According to r2SCAN+rVV10, a single Pt adatom on monolayer MoS2 under 1.5% of biaxial tension has a nearest-neighbor S distance at the saddle point of the minimum-barrier hop of 2.24 Å, a h_TS of the easiest hop (zero at the clean surface's outermost atom) of 1.38 Å, a net atomic charge from Bader analysis at the saddle of the easiest hop of 0.12 e and an adatom local spin magnetic moment, magnitude, by Hirshfeld analysis at the saddle of the minimum-barrier hop of 0.00 μB.
At the rev-vdW-DF2//r2SCAN+rVV10 level, the reaction WF5* → WF4* + F* (further dissociation; following WF6 → WF5* + F*; the grafted W is bonded to one Pt of the surface) on bare Pt(111) (1.07 nm² cell) (remark: not checked against measurements; its electronic state is in doubt) shows a reaction energy of 0.81 eV.
At the transition-state theory on r2SCAN+rVV10 with PBEsol's prefactor level, a single Pt adatom at a type-A step edge (square microfacet) of Hf(0001) (remark: this method missed its lab check on barriers; the program warned about an electronic state; the slab's magnetism may be an artefact) shows an intralayer hop rate per path on the terrace, 25 °C of 210000 s⁻¹, an intralayer hop rate per path on the terrace, 100 °C of 5.4e+06 s⁻¹, an intralayer hop rate per path on the terrace, 250 °C of 2.2e+08 s⁻¹ and an intralayer hop rate per path on the terrace, 400 °C of 1.7e+09 s⁻¹.
According to HSE06 hybrid DFT, Pd replacing B (PdB) in Al7 B1 N8 (Cm) (alloy with ordered site occupancies) has an upper limit of the stable charge-state range of 1 e and a lowest stable charge state of -3 e.
According to PW6B95-D3(BJ)//ωB97X-D3(BJ), the gas-phase protolysis Mo(N(CH3)2)4 + N2H4 → Mo(N(CH3)2)3(NH2NH) + HN(CH3)2 (remark: the same calculation in ωB97M-V missed its lab check on activation energies) has a H(TS) − H(separated reactants) at 298 K on the singlet (S = 0) surface of 44.3 kJ mol⁻¹.
According to HSE06 on r2SCAN geometries, an O atom (bonded to 3 Ga; 2.79 Å from the defect) at an O vacancy holding one H (charge +1; as H on metal; the missing O was bonded to 3 Ga; nearest metals Ga at 1.7 Å, Ga at 1.9 Å, Ga at 2.3 Å, Ga at 3.0 Å and Ga at 3.7 Å) in a-Ga2O3 (remark: such values missed their lab check; a learned potential made the glass) has a ¹⁷O quadrupole coupling constant (C_Q) of 5.04 MHz.
According to r2SCAN on HSE06 geometries, a S substitutional next to a B substitutional (SC–BC) in carbon (Fd-3m) (charge 0, spin 1/2, about Cs symmetry, nucleus: C with 4 C at 1.52 to 1.55 Å, 3.92 Å from the atom with the most spin, mean of 2 alike) has a local spin population from Voronoi analysis of 0.016 electrons.
At the ωB97M-V//ωB97X-D3(BJ) level, the gas-phase ligand exchange Ti(N(CH3)2)4 + Al(CH3)2Cl → Ti(N(CH3)2)3Cl + Al(N(CH3)2)(CH3)2 (remark: not checked against measurements; the saddle lies below the separated products; a lower saddle may exist) shows a H(TS) − H(separated reactants) at 298 K on the singlet (S = 0) surface of -77.0 kJ mol⁻¹.
At the PBEsol on r2SCAN+rVV10 geometries level, an unsupported (-111) nanosheet comprising 6 cationic layers of m-HfO2 (P21/c) (clean surfaces, 2 Y substituting for Hf and 1 O vacancy per 44 Å² cell, dopants in the subsurface (second) cation layer) (remark: not checked against measurements; includes a move of the O vacancy to the surface) shows an energy to dissolve bixbyite Y2O3 in the host and precipitate monoclinic HfO2 of 0.263 eV per Y and a dopant-induced shift in the vacuum-level step ΔE_vac (dopant side minus far side) of -0.78 eV.
At the PBEsol on HSE06 geometries level, Si on As's site next to Si on As's site in zinc-blende GaAs (F-43m) (charge -1, spin 1/2, about C2v symmetry, nucleus: Si with 4 Ga at 2.38 to 2.44 Å, part of the defect and with the most spin, mean of 2 alike) (remark: probably depends on the cell's size; the isotropic part lacks core polarization) shows a Fermi-contact hyperfine coupling a for silicon-29 of -12.1 MHz and an A_dip(²⁹Si) (A∥ = A_iso + 2A_dip) of -13.1 MHz.
At the LAK on r2SCAN geometries level, an O atom (bonded to 1 In and 2 Zn; 3.91 Å from the defect) at an O vacancy holding one H (charge -1; as H on metal; the missing O was bonded to 1 In, 1 Ga and 1 Zn; nearest metals Ga at 1.5 Å, Zn at 1.9 Å, In at 2.0 Å, Zn at 3.4 Å and Zn at 3.7 Å) in amorphous 2:1:2 indium-gallium-zinc oxide (remark: such values missed their lab check; a learned potential made the glass; it may ionize in a larger cell; metals trap two of the electrons, and in HSE06 such forms are almost never as stable as charge +1) shows a ¹⁷O quadrupole coupling constant (C_Q) of 3.57 MHz.
According to PBEsol on HSE06 geometries, In on Ge's site next to a vacancy of Ge in diamond-cubic Ge (Fd-3m) (at the measured lattice, charge 0, spin 1/2, about C2h symmetry, nucleus: Ge with 3 Ge at 2.45 to 2.49 Å and 1 In at 2.90 Å, 3.8 Å from the atom with the most spin, mean of 4 alike) (remark: probably depends on the cell's size; sensitive to the k-mesh) has a local spin population from Voronoi analysis of 0.007 electrons.
At the harmonic transition-state theory on RPBE//rev-vdW-DF2 level, RhCl(PF3)2* dissociation into RhCl(PF3)* and PF3* on Al-precovered Rh(111) (11.4 Al/nm²) (1.57 nm² of surface per periodic cell) (remark: the surface itself rearranges; counts from the reactant's rearranged layer; the top may be too high, as its layer is in a higher form than the reactant's; the search may have missed a lower arrangement of the layer; may be too fast, as any rise to the separated fragments isn't counted) shows a log10 of the reaction probability per gas-surface collision at 300 °C of 0.0.
At the r2SCAN meta-GGA level, interstitial Hf in the core of the full 60° dislocation of silicon (Fd-3m) (Burgers vector 1/2⟨110⟩, line along ⟨110⟩, glide plane (111), core structure: glide set, with a 5/7 ring and its core atoms paired along the line, one defect per 15.4 Å of line) shows a nearest-neighbor distance of Hf at the dislocation core, charge state +1 of 2.60 Å, a Löwdin Q(Hf), core site, charge state +1 of 0.51 e, a m_Hirshfeld(Hf) at the dislocation core, q = +1 of 0.23 μB, a distance r from the core center, most stable site, charge state +1 of 2.2 Å and a percentage excess in Voronoi volume, in the pristine core, at its preferred site in charge state +1 of 6.7 %.
According to RPBE//rev-vdW-DF2, adsorbed MoO2 on the (321) surface of molybdenum (in-plane cell area 1.11 nm²) (remark: not checked against measurements) has a coverage-averaged adsorption energy at 0.9/nm², per adsorbate, negative when stable of -6.19 eV, a coverage-averaged adsorption energy at 2.7/nm², per adsorbate, negative when stable of -6.36 eV, a coverage-averaged adsorption energy at 3.6/nm², per adsorbate, negative when stable of -6.22 eV, a coverage-averaged adsorption energy at 4.5/nm², per adsorbate, negative when stable of -6.02 eV, a coverage-averaged adsorption energy at 5.4/nm², per adsorbate, negative when stable of -5.85 eV and a coverage-averaged adsorption energy at 8.1/nm², per adsorbate, negative when stable of -5.09 eV.
At the DLPNO-CCSD(T)/CBS//B3LYP-D4 plus ωB97M-V/SMD solvation level, the aqueous reaction between the OH⁻ anion and Si(OH)3-F that breaks the Si–F bond (no additional explicit waters, 1 M etchant, associative pathway) (remark: this method missed its lab check; the change with temperature is unreliable; with so few waters the barrier may be far off) shows a log10(k_Eyring/s⁻¹) per bond at 80 °C with 1 mol/L etchant of 3.9.
At the rev-vdW-DF2 on r2SCAN+rVV10 geometries level, the reaction P=O + H2 → P(H)-OH of one molecule with one P=O bond in BPSG with an atomic ratio B:P:Si = 3:2:14 (modeled as Si28B6P4O75) (for a typical P=O bond of 1.45 Å, d(P–O) = 1.45, 1.57, 1.57, 1.58 Å at the attacked P, doubly bonded O coordinated to 1 P) (remark: not checked against measurements; the glass is a bond-switching model) shows a reactant complex energy with respect to the isolated molecule and the empty glass of -0.09 eV.
At the HSE06 on r2SCAN geometries level, an O atom (bonded to 2 Ga and 1 Zn; 2.28 Å from the defect) at an O vacancy with one H 3.1 Å away (charge -1; as H on metal; the missing O was bonded to 3 Ga; the metals nearest to the vacant site are Ga at 1.6 Å, Ga at 2.3 Å, Ga at 2.6 Å, Ga at 3.0 Å and Zn at 3.2 Å) in amorphous 1:4:1 indium-gallium-zinc oxide (remark: such values missed their lab check; a learned potential made the glass; it may ionize in a larger cell; metals trap two of the electrons, and in HSE06 such forms are almost never as stable as charge +1; includes a lasting rearrangement of the glass) shows a ¹⁷O quadrupole coupling constant (C_Q) of 5.39 MHz.
According to r2SCAN meta-GGA, an O atom (bonded to 1 In and 3 Zn; 2.95 Å from the defect) at an O vacancy holding one H (charge +1; as H on metal; the missing O was bonded to 4 In; nearest metals In at 2.1 Å, In at 2.2 Å, In at 2.4 Å, In at 2.7 Å and Zn at 3.0 Å) in amorphous 2:1:3 indium-gallium-zinc oxide (remark: not checked against measurements; a learned potential made the glass; without the cell's charged background, about 0.2 eV higher per unit of positive charge; with the core hole its sign may differ) has an O 1s XPS binding energy shift (initial-state approximation) referenced to the mean of all O sites in the defect-free film of 0.08 eV and an O 1s binding energy shift in the initial-state approximation, relative to the same atom without the defect of 0.18 eV.
At the r2SCAN+rVV10 level, the reaction O-V(NMe2)3* + H2O + H2O → O-V(NMe2)2(OH)* + HNMe2 + H2O (co-reactant's ligand exchange; following O-H* + V(NMe2)4 → O-V(NMe2)3* + HNMe2; the grafted V is bonded to one O of the surface) on SiO2(101) surface (α-cristobalite) bearing 4.9 OH/nm² as single silanols (A = 1.63 nm² per surface cell) (remark: the reference surface isn't in its lowest form; the reference surface relaxed to a lower form) shows a lower limit of the transition-state imaginary frequency of 534 cm-1.
According to rev-vdW-DF2 with HSE06 band edges, a Cl interstitial defect (Cl_i) in As1 Ge1 Se1 (Pnna) (μ_i = μ_i(pure element) for every species) (remark: a lower state may be missing; not converged with the cell's size; not checked against measurements) has an E_form (E_F at midgap) of 0.16 eV and an energetically most favorable charge state, Fermi level halfway between VBM and CBM of 0.00 e.
At the G0W0@ωB97X-D3(BJ)//ωB97X-D3(BJ) level, gaseous Ru(Me-amd)(CO) (name: carbonyl(N,N'-dimethylacetamidinato)ruthenium) (remark: not checked against measurements) shows a binding energy of occupied level 1, counted from the highest, with levels of like energy grouped of 6.8 eV, a binding energy of occupied level 2, counted from the highest, with levels of like energy grouped of 7.0 eV, a binding energy of occupied level 3, counted from the highest, with levels of like energy grouped of 7.6 eV, a binding energy of occupied level 4, counted from the highest, with levels of like energy grouped of 7.8 eV, a binding energy of occupied level 5, counted from the highest, with levels of like energy grouped of 8.0 eV and a binding energy of occupied level 6, counted from the highest, with levels of like energy grouped of 8.5 eV.
According to HSE06 hybrid DFT, interstitial O near the interface of amorphous HfO2 on amorphous In3GaZn2O8 (0.8 Å into the amorphous HfO2 from interface 2, bonded to 3 Hf + 1 Zn at charge 0, bonded to 3 Hf + 1 Zn at charge -2) (remark: one site in one model; shallow levels aren't counted) has a stable charge state at the VBM of amorphous In3GaZn2O8 of 0.00 e and an equilibrium defect charge in the n-type limit, E_F = E_C of amorphous In3GaZn2O8 of -2 e.
According to HSE06 ΔSCF on r2SCAN+rVV10 geometries, an N atom (in C2H6N; bonded to 2 C, and to Si of the surface) of reacted Ti(NMe2)4 (split into C6H18N3Ti (on N and Si) and C2H6N (on Si)) on bare β-Si3N4(0001) (coverage 0.67 per nm²) (remark: not checked against measurements; the surface is metastable, as it has a lower form; other products may be lower) has a N 1s binding energy shift relative to N bonded to 2 C and Ti in gas-phase TDMAT of 0.94 eV.
According to LAK on r2SCAN geometries, a Zn atom (bonded to 4 O; 2.52 Å from the defect) at interstitial H (charge -1; as H on metal; nearest metals In at 1.9 Å, In at 2.0 Å, Zn at 2.5 Å, Zn at 2.8 Å and In at 3.0 Å) in amorphous ternary oxide containing indium and zinc in a mole ratio of 2 to 1 (remark: such values missed their lab check; a learned potential made the glass; usually not the lowest form at this charge; the sign means little, as η is near 1) has a ⁶⁷Zn C_Q of -17.6 MHz.
According to r2SCAN meta-GGA, an In atom (bonded to 5 O; 3.77 Å from the defect) at interstitial H (charge +1; as a hydroxyl; nearest metals Zn at 2.5 Å, In at 2.5 Å, In at 2.8 Å, In at 2.9 Å and Ga at 2.9 Å) in amorphous 3:1:2 indium-gallium-zinc oxide (remark: such values missed their lab check, which had only other elements; a learned potential made the glass) has a ¹¹⁵In NQCC (C_Q) of 129 MHz and an EFG asymmetry parameter η of 0.56.
According to DD-r2SCAN, the Ga vacancy next to Be replacing Ga (VGa–BeGa) in α-gallium nitride (total magnetic moment 2 μB for q = -2 and 1 μB for q = -3) (remark: the pair isn't bound at some charges; such values missed their lab check) has an emission FWHM at 0 K for electron capture in charge state -2 of 0.43 eV and an emission linewidth at 0 K for hole capture by the -3 charge state of 0.38 eV.
According to RPBE ΔSCF on r2SCAN+rVV10 geometries, a Cl atom (bonded to 3 W of the surface) of the adsorbed product of the step TiCl4 → TiCl3* + Cl* on W(110), with half a layer of O in threefold hollows (2×1) (coverage 0.88 per nm²) (remark: its lab check passed, but had no case like this; the product may have lower forms) has a binding energy of the Cl 2p3/2 photoemission line (zero at the Fermi level, calibrated using one measured line) of 199.11 eV.
According to PBEsol on HSE06 geometries, Be on Al's site next to a vacancy of N in wurtzite AlN (P63mc) (charge +1, spin 1/2, about Cs symmetry, nucleus: Al with 4 N at 1.88 to 1.91 Å, 3.11 Å from the atom with the most spin) (remark: the isotropic part lacks core polarization) has a ²⁷Al isotropic hyperfine coupling constant of 8.08 MHz and a ²⁷Al anisotropic hyperfine constant b (A∥ = a + 2b) of 0.42 MHz.
At the rev-vdW-DF2 level, an ordered monolayer of the alkyne C12H5F17 (R-C≡CH → RCC* + ½ H2, R = 1H,1H,2H,2H-perfluorodecyl) on bare (0001)-oriented cobalt surface (molecules packed at 2.72 per nm², 1 to a cell) (remark: this kind of calculation missed its lab check) shows a d_SAM (top uncoated-surface atom to top adsorbate atom, excl. H) of 11.9 Å.
At the r2SCAN with HSE06 band edges level, a Co interstitial defect (Co_i) in cubic yttrium oxide (Ia-3) (remark: a lower state may be missing; such peaks were too low in GaN) shows a photoluminescence peak energy for radiative recombination of a conduction-band electron with the defect in charge state +2 of 1.52 eV.
According to r2SCAN meta-GGA, a single O atom inserted into amorphous W50Si20N30 (in one cell, at the most stable site, with nearby atoms Si 1.65, W 2.00, W 2.15 Å away, without zero-point energy) (remark: not checked against measurements; a learned potential made the glass) has an E_sol (most stable site, per atom, vs. triplet O2 gas) of -3.32 eV.